Calculated properties

[r2SCAN on r2SCAN+rVV10 geometries] 4H-SiC (11-20), clean, surface Si atom (bonded to 3 C, and to O of the adsorbate; 0.1 Å below the adsorbate-free surface's top heavy atom) beside intact adsorbed EtOH, coverage 0.93 per nm² (remark: at best metastable, as a reacted form is lower): initial-state Bader charge of Si (no core hole) = 2.84 e, Bader charge on Si in the core-hole state, including the charge of the hole = 2.12 e
[PBE0-D3(BJ) on r2SCAN+rVV10 geometries] low-density a-SiO2, reaction Si-O + NH3 → Si-NH2 + H-O of one molecule with one Si-O bond, at one 1.63 Å bond picked as typical, with the attacked Si bonded to 4 O, and the leaving O to 2 Si at an angle of 127° to the bond (remark: not checked against measurements; the glass is a bond-switching model; other bonds change too): energy of the molecular precursor state relative to the gas-phase molecule plus the empty glass = -0.53 eV